Computed values

diamond-cubic Ge [Fd-3m], V migration by the interstitial mechanism, path: the lowest for long-range travel, charge +1 by r²SCAN (remark: this method missed its lab check) → migration volume ΔVm = ∂Em/∂P 8.9 Å3, dE_m/dε for in-plane biaxial strain, (001) plane (ε > 0 in tension, min. over orientations) -53 meV/%, strain derivative of the migration barrier for biaxial strain in the (001) plane (tensile positive), maximum over orientations -51 meV/%, (∂Em/∂ε)_min over orientations, uniaxial stress along [110], tension positive -36 meV/%, max. dE_m/dε over orientations (uniaxial stress ∥ [110], tensile ε > 0) -16 meV/%